Computed values

## B6Nb5Ni2Tc (11-4) surface in Cm, no spin
r2SCAN meta-GGA results
surface energy: 2.97 J/m2

## ScSbTe in P4/nmm, spin-orbit: if heavy
the Boltzmann equation for a metal (on r2SCAN's electron-phonon coupling, with PBEsol's spin-orbit correction) results
phonon-limited resistivity at 300 K in r2SCAN, with any correction for spin-orbit coupling: 27.71 μΩ cm
phonon-limited resistivity at 300 K along the best direction: 19.18 μΩ cm
ratio of the highest to the lowest resistivity by direction: 13.04
mean free path of electrons at 300 K in r2SCAN, with any correction for spin-orbit coupling: 11.9 nm
Drude lifetime of the electrons at 300 K in r2SCAN, with any correction for spin-orbit coupling: 12.7 fs
resistivity at 300 K of a square wire 8 nm wide in r2SCAN, with any correction for spin-orbit coupling: 54.1 μΩ cm